First-principles data

Compound & System & Functional & Remark & Log10 of the zero-point-corrected reverse rate per second (at 125 °C) & Log10 of the zero-point-corrected reverse rate per second (at 400 °C) \\
\hline
a Si dangling bond (backed by two Si and one O) near the interface of Al2O3 on Si(001) & 0.6 Å into the Si from interface 1, the upper (001) face of Si against Al2O3, total charge 0, reaction: among the atoms of Si-H + HCl, a step that breaks Si-H and O-H and forms Si-Cl, Al-O and H-H & RPBE + transition-state theory with a kT/h prefactor & one path at one site in one model; a more direct path may be much lower; the products have a lower arrangement; not checked against measurements & 5.8 & 8.9 \\
a Si dangling bond (backed by two Si and one O) near the interface of HfO2/SiO2 on Si(001) (model 2) & 0.5 Å into the Si from interface 1, the upper (001) face of Si against SiO2, total charge 0, reaction: Si• + NH3 → Si-NH2 + H & r²SCAN + transition-state theory with a kT/h prefactor & one path at one site in one model; the bonds that change differ from those named; the released atom ends up bonded, not free; not checked against measurements & -4.0 & 3.1 \\
near-interfacial oxygen vacancy in the Al$_2$O$_3$/GaN(0001) system & 2.9 Å into the amorphous Al2O3 from interface 2, the N face, (000-1), of GaN against Al2O3, total charge +1, reaction: H in the O vacancy → the vacancy + H on a nearby anion & HSE06 + transition-state theory with a kT/h prefactor & one path at one site in one model; the products have a lower arrangement; not checked against measurements & 8.1 & 10.3 \\
O vacancy near the interface of amorphous Al$_2$O$_3$ on one-layer MoS$_2$ & 1.5 Å into the amorphous Al2O3 from interface 1, total charge +2, reaction: H in the O vacancy + H on a nearby anion → the vacancy + H2 & r²SCAN+rVV10 + transition-state theory with a kT/h prefactor & one path at one site in one model; may include a change elsewhere in the stack; the products have a lower arrangement; not checked against measurements & 4.2 & 8.0 \\
a Si dangling bond (backed by two O and one Si) near the interface of SiO2 on Si(111) & 1.4 Å into the amorphous SiO2 from interface 1, total charge 0, reaction: Si• + HCl → Si-Cl + H & HSE06 + transition-state theory with a kT/h prefactor & one path at one site in one model; the released atom ends up bonded, not free; an end point may not be fully relaxed; more than one step, with one saddle converged; not checked against measurements & -4.0 & 3.2 \\
threefold-coordinated Ge atom bonded to two Ge and one O, close to the SiO$_2$/Ge(001) interface & 0.6 Å into the Ge from interface 1, total charge 0, reaction: Ge• + HCl → Ge-Cl + H & r²SCAN + transition-state theory with a kT/h prefactor & one path at one site in one model; a route with other bond changes is lower; the released atom ends up bonded, not free; an end point may not be fully relaxed; may include a change elsewhere in the stack; more than one step, with one saddle converged; not checked against measurements & 5.8 & 8.9 \\
O-vacancy defect near the interface of an amorphous HfO$_2$ film on amorphous SiO$_2$ & 5.6 Å into the amorphous HfO2 from interface 2, total charge +1, reaction: H in the O vacancy → the vacancy + H on a nearby anion & HSE06 + transition-state theory with a kT/h prefactor & one path at one site in one model; the products have a lower arrangement; not checked against measurements & 7.5 & 10.0 \\
Si DB backed by three C atoms near the 4H-SiC(11$\bar{2}$0)/SiO$_2$ interface & 0.8 Å into the 4H-SiC from interface 1, total charge 0, reaction: Si-H + H′2 → Si-H′ + HH′ & HSE06 + transition-state theory with a kT/h prefactor & one path at one site in one model; an end point may not be fully relaxed; the products have a lower arrangement; this method missed its lab check & -18.7 & -5.6 \\